| Crystal | Symmetry | Case | Theory | Remark | Result |
|---|---|---|---|---|---|
| AgAu3Cu2Sn2 intermetallic | Pm | neutral point defect v_Sn (8-fold site), supercell size: 32 atoms | optB88-vdW | - | electronic density of states near the Fermi level (within about 0.4 eV) 0.338 states/eV per atom |
| Pt4PdZn5 | P4/mmm | (110) surface, 8.0 Å film | DFT (LDA) | - | work function φ 5.0 eV |
| Zr3Ti3Ge2P | P-62m | - | DFT-r2SCAN | - | unit-cell edge length a 6.976 Å; c lattice constant 3.741 Å |
| W2CoNi intermetallic | C2/m | (0 1 0) surface, 4.2 Å thick film | DFT-PBEsol | - | surface energy σ 2.8 J m-2 |
| CaIrIn4 intermetallic | Pmma | - | vdW-DF2 | - | formation enthalpy -0.3 eV per atom |
| palladium telluride Pd3Te2 | Cmcm | point defect Cd_Pd (9-fold site), doped with 5.56% cadmium | DFT-r2SCAN | - | electronic density of states near the Fermi level (within about 0.4 eV) 0.496 states/eV per atom |
| hafnium tantalum aluminum carbide Hf3TaAl2C2 | P3m1 | neutral point defect C_i, 32-atom supercell, elemental reference states | SevenNet-l3i5 (machine-learned potential) | - | defect formation energy 0.0 eV |
| ScPd4Au5 | P-1 | (001) surface, 12.1 Å film | WC | - | electronic density of states near the Fermi level (within about 0.2 eV) 0.348 states/eV per atom |
| AgCu2Zn3 intermetallic | P4/mmm | (1 1 0) surface, 6.0 Å thick film | r2SCAN+SOC | doubtful | electronic density of states near the Fermi level (within about 0.2 eV) 0.312 states/eV per atom |
| ordered SrMg0.25Zn0.75 | Pmm2 | point defect Zr_Sr (next to 7 Zn), 1-in-16 replacement | DFT-HSE06 | - | energy of substitution 1.4 eV |
| Sr2Sn2Bi intermetallic | - | (110)-cut slab, film thickness ~9 Å, plane indexed on the ordered lattice, In replacing the outermost Sn atoms | DFT-HSE06 | - | calculated band gap Eg 0.0 eV |
| titanium boride TiB2 | P-3m1 | - | DFT-r2SCAN | - | unit-cell edge length a 3.025 Å; c lattice constant 3.222 Å |